Computed values

Calculations on Cr1 N3 Ti2 in No. 164 with LDA yield a density of states within about 0.2 eV of the Fermi level of 0.597 states/eV per atom, a spin polarisation near the Fermi level of 28.00 % and a largest spin moment on one atom of 1.978 μB.

Calculations on Co1 Ni1 Ru1 Si6 in No. 156 (under +2.25% shear between [11-20] and [0001]) with r²SCAN yield a density of states within about 0.2 eV of the Fermi level of 0.327 states/eV per atom.

Calculations on Bi1 Sb1 Se1 Te2 in No. 44 with GGA-PBE yield a density of states within about 0.2 eV of the Fermi level of 0.628 states/eV per atom.

Calculations on In1 O6 Pb2 Sr1 in No. 225 with GGA-PBEsol yield a density of states within about 0.2 eV of the Fermi level of 1.029 states/eV per atom.

With GGA-PBE, we obtain for HfVO4 in I-4m2 a density of states within about 0.2 eV of the Fermi level of 0.575 states/eV per atom, a spin polarisation near the Fermi level of 99.81 % and a largest spin moment on one atom of 0.974 μB.

With PW91, we obtain for Ag2 Au1 Sn1 in No. 187 a density of states within about 0.2 eV of the Fermi level of 0.415 states/eV per atom and a mean Fermi velocity of 9.748 10⁵ m/s.

With GGA-PBEsol, we obtain for Al2 Ni1 in No. 164 a density of states within about 0.2 eV of the Fermi level of 0.407 states/eV per atom, a Drude plasma energy (mean over directions) of 6.287 eV, a Drude plasma energy (in the basal plane) of 6.238 eV, a Drude plasma energy (along c) of 6.383 eV, a resistivity times mean free path, ρλ (mean over directions) of 9.654 10⁻¹⁶ Ω m² and a resistivity times mean free path, ρλ (in the basal plane) of 10.10 10⁻¹⁶ Ω m².

Calculations on Cu1 La1 Zn1 in No. 44 with PBE+D3(BJ) yield a density of states within about 0.2 eV of the Fermi level of 0.739 states/eV per atom, a shear modulus (Hill average) of 17.28 GPa, a Young's modulus (Hill average) of 47.69 GPa, a Poisson's ratio (Hill average) of 0.380, a longitudinal speed of sound in a polycrystal of 3.515 km/s and a transverse speed of sound in a polycrystal of 1.547 km/s.

With LDA (VWN), we obtain for hcp Cu in P63/mmc (+2.25% biaxial strain in the (10-10) plane) a density of states within about 0.2 eV of the Fermi level of 0.328 states/eV per atom and a mean Fermi velocity of 9.750 10⁵ m/s.

With rev-vdW-DF2, we obtain for Ge2 In1 Sc1 Te5 in No. 156 (remark: doubtful) a density of states within about 0.2 eV of the Fermi level of 0.145 states/eV per atom.

Calculations on Ir1 Pt3 Si4 in No. 6 ((001) biaxial strain, ε = -1.5%) with GGA-PBE yield a density of states within about 0.2 eV of the Fermi level of 0.241 states/eV per atom, an energy relative to the unstrained cell of 6.939 meV/atom and a mean in-plane stress, positive in tension of -4.987 GPa.

Calculations on Ge1 Ti1 W1 in No. 189 with GGA-PBEsol yield a density of states within about 0.2 eV of the Fermi level of 0.894 states/eV per atom.

With LDA, we obtain for 1T-TiTe2 ((0001) biaxial strain, ε_∥ = +3%, ε_⊥ = 0) a density of states within about 0.2 eV of the Fermi level of 0.495 states/eV per atom, a mean Fermi velocity of 3.927 10⁵ m/s, an energy relative to the unstrained cell of 17.48 meV/atom and a mean in-plane stress, positive in tension of 3.505 GPa.

Calculations on ordered Sn0.125Si0.875 in No. 160 (with the lattice vectors of GeSi7) with LDA yield a density of states within about 0.2 eV of the Fermi level of 0.083 states/eV per atom.

Calculations on Ni2Al in P-3m1 (-1% biaxial strain in the (11-20) plane) with LDA yield a density of states within about 0.2 eV of the Fermi level of 0.517 states/eV per atom, an energy relative to the unstrained cell of 2.829 meV/atom and a mean in-plane stress, positive in tension of -4.067 GPa.

Calculations on rutile WO2 ((001) biaxial strain, ε = -2.4%) with LDA (remark: doubtful) yield a density of states within about 0.2 eV of the Fermi level of 0.285 states/eV per atom.